DFT results

Crystal & Method & Film–substrate separation [Å] \\
\hline
Ni (001)/corundum-structured Al2O3 (11−20) interface & r²SCAN+rVV10 & 1.62 \\